DFT results

Task: estimate the AM05 result for PdCu5Sn6 (space group No. 164).
Answer: ΔHf -0.15 eV/atom